[HSE06 hybrid DFT] m-zirconium dioxide, Ge_Zr-C_O (remark: the host may rearrange around C_O(+4)): binding energy (positive if they attract) (C_O(+4) + Ge_Zr(0) → C_O–Ge_Zr(+4)) = 2.40 eV
[r2SCAN meta-GGA] C15 YFe2 (space group Fd-3m), (111)-oriented surface, terminated by a half-occupied layer of Fe over Y: work function = 2.84 eV
[r2SCAN with HSE06 band edges] magnesium phosphide (Mg3P2) (space group Ia-3), point defect Li_Mg, at the allowed chemical potentials that minimize its formation energy (remark: further charges may be stable): formation energy with Fermi level at valence band top (charge +3) = 1.40 eV, formation energy with Fermi level at valence band top (charge +1) = 1.81 eV, formation energy with Fermi level at valence band top (charge 0) = 1.57 eV, formation energy with Fermi level at valence band top (charge -1) = 1.89 eV
[r2SCAN with HSE06 band edges] Ca3Zn3Te2O12 (space group Ia-3d), point defect Al_Zn, at the allowed chemical potentials that minimize its formation energy (remark: further charges may be stable): formation energy with Fermi level at valence band top (charge +1) = -2.77 eV
[r2SCAN meta-GGA] Ba4Nb3O12 (space group P63mc), (10-10)-oriented surface, terminated by a half-occupied layer of O over Ba3Nb2O3, 4 O, Ba3Nb2O3, 6 O and Ba2Nb2O2: work function = 5.84 eV
[r2SCAN with HSE06 band edges] Li3SmSb2 (space group P-3m1), point defect Sb_i, at the allowed chemical potentials that minimize its formation energy (remark: further charges may be stable): formation energy with Fermi level at valence band top (charge 0) = 3.36 eV, formation energy with Fermi level at valence band top (charge -1) = 3.37 eV
[r2SCAN with HSE06 band edges] scheelite-type barium molybdate, point defect Y_Ba (remark: further charges may be stable): unpaired electrons (charge +1) = 0.00, unpaired electrons (charge 0) = 1
[r2SCAN with HSE06 band edges] Li2MgBr4 (space group Cmmm), point defect V_Li (remark: further charges may be stable): transition level above valence band (0/-1) = 1.40 eV, transition level below conduction band (0/-1) = 4.41 eV
[r2SCAN meta-GGA] Ni2TiSn (space group Fm-3m), (111)-oriented surface, terminated by a half-occupied layer of Sn over Ni: surface energy = 1.79 J/m²
[r2SCAN meta-GGA] Zn4TeSe2S (space group I-42m), Te and Zn on each other's sites, charge: 0: energy to exchange two nearby atoms = 5.77 eV
[HSE06 hybrid DFT] ordered Ga0.25Al0.75Sb (space group P-43m), point defect V_Ga (remark: further charges may be stable): transition level above valence band (-2/-3) = 0.84 eV, transition level below conduction band (-2/-3) = 0.29 eV
[r2SCAN+U] sodium iron double molybdate (NaFeMo2O8) (space group C2/c), (100)-oriented surface, terminated by O over MoO and O: filled surface states above valence top = 0.73 eV, tensile surface stress averaged over directions = -0.3 N/m
[r2SCAN meta-GGA] Y2OS2 (space group P21/c): formation energy = -2.95 eV per atom
[r2SCAN meta-GGA] DyAu3Al7 (space group R-3c), (01-12) surface, ending in half a plane of Al over Au, Al and Dy and, on the other side, ending in half a plane of Al over Al and AuAl: mean surface energy = 1.46 J/m², mean tensile surface stress averaged over directions = 1.0 N/m
[r2SCAN meta-GGA] GdAl22O34 (space group P-1), (001)-oriented surface, terminated by GdO2 over 2 Al, from the bulk band edges: electron affinity = 2.80 eV
[r2SCAN meta-GGA] TiTaC2 (space group R-3m), (0001)-oriented surface, terminated by a half-occupied layer of Ti over C: work function = 2.92 eV